We ran DFT (PBEsol) on MgLaCu2Al in I-4m2, No. 119 and found that its average DOS within approximately ±0.2 eV of the Fermi level is 0.783 states/eV per atom.
We ran optPBE-vdW on Mg replacing Sn in 1T-stannic selenide in P-3m1, No. 164 (substituted fraction x = 1/9) and found that its theoretical energy gap between occupied and unoccupied states is 0.000 eV.
We ran rev-vdW-DF2 on a two-dimensional crystal of Hf2Ti2SnS10 in C2/m, No. 12 (1-layer) and found that its IP is 6.58 eV.
When Ga replacing Al (site 1 of 3) in Sr2MgIn3Al4 in P-4m2, No. 115 (substituted fraction x = 1/16) is calculated with r2SCAN+rVV10, the ΔE_sub is -0.16 eV.
We ran DFT (PBEsol) on W2TiSiC4 in P3m1, No. 156 (remark: doubtful: the average over energy may be far from the value at the Fermi level itself, and can even change the other way) and found that its average DOS within approximately ±0.4 eV of the Fermi level is 0.409 states/eV per atom.
We ran r2SCAN+rVV10 on a neutral vacancy on the Hf sublattice in ScHf2Fe9 in R-3m, No. 166 (calculated in a cell of 36 atoms) and found that its average DOS within approximately ±0.4 eV of the Fermi level is 0.644 states/eV per atom, its degree of spin polarisation around EF is -42.15 %, its net μ_spin per cell is 57.37 μB and its maximum site-projected spin moment is 2.690 μB.
We ran DFT (PBEsol) on TiNi7 in Fm-3m, No. 225 and found that its average DOS within approximately ±0.4 eV of the Fermi level is 1.339 states/eV per atom, its degree of spin polarisation around EF is -22.60 % and its maximum site-projected spin moment is 0.423 μB.
When Zr replacing Sc in scandium digermanide (ScGe2) in C2/c, No. 15 (substituted fraction x = 1/10) is calculated with HISS, the average DOS within approximately ±0.4 eV of the Fermi level is 0.291 states/eV per atom.
We ran PET-OMat-S+D3(BJ) (machine-learned potential) on Ta replacing Ti in TiAuAl in F-43m, No. 216 (substituted fraction x = 1/8) and found that its ΔE_sub is 1.22 eV.
We ran MS-B86bl on a neutral Au vacancy in AgAuSn in F-43m (24-atom cell) and found that its average DOS within approximately ±0.4 eV of the Fermi level is 0.380 states/eV per atom.
When Zn replacing Fe (site 4 of 5) in Fe5Co3B4 in Cm, No. 8 (substituted fraction x = 1/15) is calculated with HISS, the average DOS within approximately ±0.4 eV of the Fermi level is 0.234 states/eV per atom, the degree of spin polarisation around EF is -8.23 %, the net μ_spin per cell is 52.94 μB and the maximum site-projected spin moment is 3.200 μB.
We ran r2SCAN+D3(BJ) on a two-dimensional crystal of HfTiSnS6 in Cm, No. 8 (3L) and found that its theoretical bandgap is 0.89 eV.
When Sr2Zn4GeSi3 in P-4m2, No. 115 is calculated with BEEF-vdW, the average DOS within approximately ±0.4 eV of the Fermi level is 0.221 states/eV per atom.
We ran HSEsol on a (110)-cut slab of Pb3S2I2 (around 12 Å in thickness, indices relative to the ordered structure's axes) and found that its CBM depth below vacuum is 3.52 eV.
When Al substituting for Zn in Ba3Zn2Sn2 in C2/m (1 in 8) is calculated with HSE06 hybrid DFT, the average DOS within approximately ±0.4 eV of the Fermi level is 0.445 states/eV per atom.
When the (110) facet of Ra2CaSeO6 in Fm-3m, No. 225 (8.8 Å thin film) is calculated with PET-MAD-S 1.6 (machine-learned potential), the surface energy σ is 1.43 J/m^2.
We ran DFT (PBEsol) on Au replacing Cu in Li2CuRhO4 in P2/m, No. 10 (substituted fraction x = 1/4) and found that its ΔE_sub is 1.53 eV.
We ran r2SCAN meta-GGA on Ti3VC2P2 in P3m1, No. 156 and found that its a is 3.153 Å, its c is 11.29 Å, its density is 4.791 g/cm^3, its mean nearest-neighbour (NN) spacing is 2.222 Å and its closest atom–atom distance is 2.115 Å.
When Sr2ZnGeN in P2_1/m, No. 11 is calculated with DFT (PBEsol), the Debye characteristic temperature from elastic data is 278.6 K.
We ran HSE06 hybrid DFT on the (10-11) surface of WRh3 in P63/mmc (12.7 Å film) and found that its average DOS within approximately ±0.2 eV of the Fermi level is 0.676 states/eV per atom.
When Ta4Os3Ru in C2, No. 5 is calculated with DFT (PBEsol), the E_form is -0.16 eV atom⁻¹.
When La4Fe4Si3Ge5 in Cm, No. 8 is calculated with DFT (PBEsol), the V/N is 18.2 A^3/atom.
When FeNb2Te6 in C2/m, No. 12 is calculated with rVV10, the net magnetization is 0.26 μB/atom.
When a neutral interstitial B atom in Y6PdIn2 in P-62m, No. 189 (27-atom supercell, elemental reference states) is calculated with r2SCAN+SOC (remark: doubtful: it includes the strain energy of another functional's geometry), the energy of formation is -0.09 eV.